Computed values

Task: estimate the r²SCAN result for an O atom (bonded to 2 Ga and 2 Zn; 3.08 Å from the defect) at interstitial H (charge -1; as H on metal; nearest metals In at 1.8 Å, In at 2.8 Å, Ga at 3.0 Å, Zn at 3.2 Å and In at 3.3 Å) in InGaZnO₄ (amorphous, low density, 5.24 g/cm³) (remark: such values missed their lab check; a learned potential made the glass; usually not the lowest form at this charge; includes a lasting rearrangement of the glass).
Answer: quadrupole coupling C_Q of ¹⁷O 2.68 MHz and field-gradient asymmetry η 0.57

Task: estimate the B3LYP-D4/C-PCM result for the third intermediate in the aqueous cleavage of the Si-N bond of Si(NH2)2F-NHSiH3 (a cluster model of silicon nitride) by H3PO4 (1 further explicit water, etchant at 1 mol/L, associative path; at this point: adduct).
Answer: Si-N distance (bond to the leaving group) 1.759 Å

Q: What does PBE0-D3(BJ) give for the gas-phase reaction InF3(NMe3) → InF3 + NMe3 (remark: this method missed its lab check)?
A: The bond dissociation enthalpy at 298 K is 157.1 kJ/mol and the reaction entropy at 298 K and 1 bar is 157 J/(mol K).

Q: What does a mean-field microkinetic model on optB88-vdW//rev-vdW-DF2 (worse than guessing on published processes) give for thermal ALD of TiSi2 on Si-terminated C54-TiSi2(111) from TiBr4, then SiH2Cl2 (doses: 10 Pa for 2 s then 100 Pa for 10 s, with 5 s purges) (remark: this model missed its lab check; saturation is unsure, as dense layers rebuild the surface; no growth of TiSi2; that may be false, as this functional puts deposition too far uphill)?
A: The net Si growth per cycle (100 °C) is 0.00 atoms/nm², the net Ti growth per cycle (100 °C) is 0.00 atoms/nm², the net Si growth per cycle (200 °C) is 0.021 atoms/nm², the net Ti growth per cycle (200 °C) is 0.011 atoms/nm², the net Si growth per cycle (300 °C) is 0.010 atoms/nm² and the net Ti growth per cycle (300 °C) is 0.0051 atoms/nm².

Task: estimate the r2SCAN+rVV10 on rescaled rev-vdW-DF2 geometries result for a single Ni_Si defect 2.5 Å beneath the Si-terminated t-MoSi₂(112) surface (remark: the same calculation in rev-vdW-DF2 missed its lab check on pure metals).
Answer: substitution energy (Ni taken from ferromagnetic solid Ni, Si returned to solid Si) 1.29 eV and segregation energy (from the like site 4.4 Å deep, negative if this site is favored) -0.60 eV

Q: What does PBEsol on r2SCAN geometries give for interstitial O (1.8 Å into the monoclinic ZrO2(010) from the electrode's outer plane; nearest its centre are O at 0.0 Å, Ti at 1.8 Å and Zr at 2.0 Å) in a stack of stack of ZrO₂ (monoclinic, (010) orientation) between TiN(001) electrodes with its oxygen content raised by 5.5 atoms/nm² (remark: atoms' shifts narrowly missed their lab check; one small model of the interface; includes a wider rearrangement of the stack)?
A: The initial-state Ti 2p binding-energy shift caused by the defect (one atom 1.8 Å from the defect's centre) is -0.29 eV, the initial-state Zr 3d binding-energy shift caused by the defect (one atom 2.0 Å from the defect's centre) is 0.03 eV, the initial-state O 1s binding-energy shift caused by the defect (one atom 2.5 Å from the defect's centre) is 0.05 eV, the initial-state O 1s binding-energy shift caused by the defect (one atom 2.6 Å from the defect's centre) is -0.20 eV, the initial-state O 1s binding-energy shift caused by the defect (one atom 2.8 Å from the defect's centre) is -0.11 eV and the initial-state N 1s binding-energy shift caused by the defect (mean over 2 atoms 2.8 Å from the defect's centre) is -0.10 eV.

Q: What does rev-vdW-DF2//r2SCAN+rVV10 give for adsorbed ClF₃ on the Si₀.₅Ge₀.₅(100)-2×1 surface with singly H-terminated dimers (one H per dimer atom) (coverage 0.82 per nm², reacted: split into Cl (on Si) and 3 × F (on Si), 3 Cl-F bonds opened) (remark: not checked against measurements; one random arrangement of the alloy; other products may be lower)?
A: The reactive adsorption energy from the gas (negative if exothermic) is -9.27 eV.

Task: estimate the r²SCAN result for alpha-niobium subcarbide (Pnma) (r2SCAN-relaxed structure, b < c < a).
Answer: mean Fermi velocity 4.05 ×10⁵ m/s

Q: What does r2SCAN-D4//ωB97X-D3(BJ) give for the gas-phase dissociative electron attachment e⁻ + RuCp(SiH3)(CO)2 → Ru(SiH3)(CO)2 + Cp⁻ (remark: not checked against measurements)?
A: The thermochemical threshold energy at 0 K is 2.81 eV.

Task: estimate the transition-state theory on HSE06-D3(BJ)//r2SCAN+rVV10 result for the reaction O-H* + MoCl5 → O-MoCl4* + HCl at a full inhibitor layer of acetic acid (bound by AcOH + OH* → C2H3O2* + H2O; 3.4 per nm²) on amorphous SiO2 with 4.1 OH per nm² (1.45 nm² cell, gas at 10 Pa) (remark: not checked against measurements; one patch of a glass that a learned potential made; the slab has a lower form; with estimated vibrations).
Answer: log10 of the net rate per site in s⁻¹, ignoring competing reactions (250 °C) -14.5, log10 of the net rate per site in s⁻¹, ignoring competing reactions (400 °C) -11.4 and log10 of the net rate per site in s⁻¹, ignoring competing reactions (550 °C) -9.4

Task: estimate the r2SCAN+rVV10 result for the band of the As-H stretch of AsH2 bonded to Si (2 modes per cell) at the reacting site after the step AsH3(g) → AsH2* + H* (at the two atoms of one dimer (bare Si and bare Si)) on bare silicon (001) surface with a 2×1 reconstruction (2.4 nm² surface cell) (remark: the product may have lower forms).
Answer: harmonic wavenumber of the band's lowest mode 2114 cm-1 and harmonic wavenumber of the band's highest mode 2145 cm-1

Task: estimate the LAK on r2SCAN geometries result for an O atom (bonded to 2 In and 1 Zn; 3.55 Å from the defect) at an O vacancy (charge +2; the missing O was bonded to 2 In and 1 Zn; nearest metals In at 2.6 Å, In at 2.6 Å, Zn at 2.9 Å, Ga at 3.1 Å and In at 3.5 Å) in amorphous In-Ga-Zn-O (In:Ga:Zn = 3:1:1) (remark: such values missed their lab check; a learned potential made the glass; includes a lasting rearrangement of the glass).
Answer: quadrupole coupling C_Q of ¹⁷O 4.71 MHz

Q: What does GGA-PBEsol give for rutile TiO₂ with 2 Al_Ti and 1 V_O per 8-f.u. cell (single-domain (100) film held at +2% biaxial strain, 0 K, fixed cell, most favorable configuration found, space group P1, ideal rutile coordinate system) (remark: the same calculation in r2SCAN+rVV10 missed its lab check; the cell is polar, so this may be a frozen ferroelectric's response; undoped rutile TiO2 comes out much too soft)?
A: The permittivity between fields of ±1 MV/cm (normal to the film) is 28.6, the polarization induced by 1 MV/cm (normal to the film, in the stiffer sense) is 2.41 μC/cm² and the energy density stored at 1 MV/cm (normal to the film, in the stiffer sense) is 1.20 J/cm³.

Q: What does PBE0-D3(BJ)//ωB97X-D3(BJ) give for the gas-phase dissociation CH3CF=CH2 → CH2=CF + CH3 (parent molecule: 2-fluoropropene) (remark: not checked against measurements)?
A: The bond dissociation energy at 0 K is 4.44 eV.

Task: estimate the B3LYP-D4/C-PCM result for the aqueous Ga(OH)₂(H₂O)-NHGa(OH)₂(H₂O) + HF reaction (Ga–N cleavage, GaN cluster model) (with 3 extra explicit water molecules and 1 M etchant, route where the new group first attaches to the metal) (remark: this method missed its lab check; the metal has fewer neighbors than in many solids, so may react far more easily than its film; the metal may hold too few waters; ωB97M-V's barriers on metals are below measured ones; forms with a further bridge, which can be much lower, were left out).
Answer: Gibbs energy rise at 25 °C (between the two points that set ωB97M-V's barrier) 48.5 kJ/mol

Task: estimate the ωB97M-V//ωB97X-D3(BJ) result for the gas-phase protolysis NiCp2 + HCOOH → Ni(HCOO)Cp + CpH (remark: this method missed its lab check on transition metals' reaction enthalpies).
Answer: reaction enthalpy at 298 K 29.7 kJ/mol, Gibbs energy of reaction at 100 °C and 1 bar 17.2 kJ/mol, Gibbs energy of reaction at 200 °C and 1 bar 14.1 kJ/mol, Gibbs energy of reaction at 300 °C and 1 bar 11.2 kJ/mol and Gibbs energy of reaction at 400 °C and 1 bar 8.3 kJ/mol

Q: What does r²SCAN give for Pt on Al's site paired with one Al vacancy in Pt2Al3 (P-3m1) (remark: not checked against measurements; its lowest form is 2 × Al vacancy plus Pt interstitial)?
A: The binding energy (positive if they attract) (2 × Al vacancy and Pt interstitial) is 0.83 eV.

Q: What does rev-vdW-DF2 give for the elementary step RuH(PF₂)* + * → RuH* + PF₂* on Ru(0001) (remark: this method missed its lab check)?
A: The activation barrier from the adsorbed reactant is 0.43 eV.

Q: What does B3LYP-D4/C-PCM give for the second intermediate in the aqueous oxidation of the Si-Si bond of SiH2(OH)-SiH2PH2 (a cluster model of phosphorus-doped silicon) by H2O2 (3 further explicit waters, etchant at 1 mol/L, multistep oxidation; at this point: adduct)?
A: The Si-Si distance (bond to the leaving group) is 2.348 Å.

Q: What does rev-vdW-DF2 give for Ti(NH)Br on the mixed nitrogen/titanium-terminated TiN (100) surface?
A: The shortest bond from adsorbate Ti to surface N is 1.91 Å, the shortest bond from adsorbate Ti to surface Ti is 2.82 Å, the shortest bond from adsorbate Br to surface Ti is 2.88 Å, the shortest bond from adsorbate N to surface Ti is 2.07 Å, the Ti-Br bond length within the adsorbate is 2.49 Å and the Ti-N bond length within the adsorbate is 1.83 Å.

Q: What does CCSD(T)//ωB97X-D3(BJ) give for the gas-phase dissociative ionization e⁻ + SnH(NH2) → Sn(NH2) + H⁺ + 2 e⁻ (remark: not checked against measurements)?
A: The thermochemical threshold energy at 0 K is 16.30 eV.

Task: estimate the PBEsol + non-self-consistent spin-orbit coupling on rescaled r2SCAN geometries result for a free-standing (001) slab, 0.59 nm thick, of niobium arsenide (I4₁md) (asymmetric slab of 4 atomic layers, ordered N adlayer (8.3 atoms/nm²) on the Nb-terminated top surface).
Answer: density of states at the Fermi level (per atom of the conductor) 1.15 states/(eV atom)

Q: What does r²SCAN give for the Hf_Si-B_Si associate in beta-silicon nitride (charge -1, C1 but nearly Cs symmetry, local vibrational mode: the 3rd highest of 3, in a phonon gap) (remark: may lie within the host's longitudinal optical band)?
A: The share of the mode's kinetic energy (on an N 1.58 Å from the defect's B, the higher in share of 2 such) is 0.03 and the share of the mode's kinetic energy (on an N 1.58 Å from the defect's B, the lower in share of 2 such) is 0.03.

Q: What does optB88-vdW//rev-vdW-DF2 give for the decomposition of adsorbed CCHC to adsorbed CCC and adsorbed H on silicon-terminated TiSi(210) (indexed with b < c < a) (remark: the same calculation in rev-vdW-DF2 missed its lab check)?
A: The activation barrier from the adsorbed reactant is 1.61 eV.

Task: estimate the r2SCAN+rVV10 result for SH adsorbed on bare Cu(111) (coverage 1.14 per nm², intact).
Answer: net Bader charge on the adsorbate -0.37 e, work function change on adsorption -0.10 eV and magnitude of the adsorbate's Hirshfeld spin moment 0.00 μB

Q: What does r2SCAN+rVV10 with PBEsol's Born charges and ε∞ give for rutile TiO₂ ((100) film at +3% biaxial strain, space group Pnn2, the ideal rutile cell's axes, single domain at 0 K and fixed strain) (remark: this method missed its lab check; the cell is polar, so this may be a frozen ferroelectric's response; undoped rutile TiO2 comes out much too soft)?
A: The permittivity between fields of ±1 MV/cm (normal to the film) is 151, the polarization induced by 1 MV/cm (normal to the film) is 13.32 μC/cm² and the energy density stored at 1 MV/cm (normal to the film) is 6.94 J/cm³.

Q: What does rev-vdW-DF2//PBE0-D3(BJ) give for the gas-phase reaction Zr(N(CH3)2)4 → Zr(N(CH3)2)3(CH3N) + CH3 (remark: not checked against measurements)?
A: The reaction enthalpy at 298 K is 323.5 kJ/mol.

Q: What does rev-vdW-DF2 give for the bond scission of adsorbed CH₃C(O)CHCHCHCH that gives CH₃C(O)CHCCHCH* and H* on iridium (111)?
A: The C-H distance in the transition state (breaking bond) is 1.41 Å, the magnitude of the transition state's imaginary frequency (rigid slab) is 658 cm-1, the net Bader charge on the adsorbate in the transition state is -0.51 e and the zero-point correction to the forward barrier is -0.14 eV.

Task: estimate the DD-PBE0 on HSE06 geometries result for the point defect Ni_In in bixbyite indium(III) oxide (charge 0, spin 1/2, on the In site with 6 O at a mean 2.18 Å, about Ci symmetry, nucleus: In with 6 O at 2.11 to 2.25 Å, 3.79 Å from the atom with the most spin, mean of 2 alike) (remark: the isotropic part lacks core polarization).
Answer: isotropic ¹¹⁵In hyperfine coupling a 20.0 MHz and axial ¹¹⁵In hyperfine coupling b (A∥ = a + 2b) -0.21 MHz

Task: estimate the ωB97M-V/SMD//B3LYP-D4 result for the second intermediate in the aqueous cleavage of the Ge-O bond of GeF3-OGe(OH)3 (a cluster model of GeO2) by H2O2 (keeping its O-O bond) (3 further explicit waters, etchant at 1 mol/L, associative path; at this point: adduct).
Answer: Ge-O Wiberg bond order (bond to the leaving group) 0.73, intrinsic atomic orbital charge on the central Ge 1.87 e and intrinsic atomic orbital charge on the leaving O -0.94 e

Q: What does GGA-PBEsol give for polar orthorhombic ZrO₂ (space group 29) with a cation-site Ti fraction of 12.5% (zero stress, one Zr₂₈Ti₄O₆₄ special quasirandom structure (SQS)) (remark: not checked against measurements)?
A: The lattice constant a is 5.241 Å, the lattice constant b is 5.007 Å and the lattice constant c is 5.042 Å.

Task: estimate the r²SCAN result for Ag at the Mo(001)/TiN(001) coincidence interface (area per solute 0.79 nm², supercell with 8:9 surface cells, rotation angle 45°, in-plane strains in TiN of -0.7% and -0.7%) (remark: not checked against measurements; an idealized interface, with no sites tried inside the TiN).
Answer: free-surface segregation energy from a substitutional site in bulk Mo (negative if bound) (solute on the TiN fracture surface) -0.47 eV